Computed values

Formula & Symmetry & Functional & Average Bader charge of Sr [e] & Average Bader charge of Zn [e] & Average Bader charge of Ti [e] & Average Bader charge of O [e] \\
\hline
O12SrTi4Zn3 & Im-3 & r2SCAN & 1.59 & 1.38 & 2.35 & -1.26 \\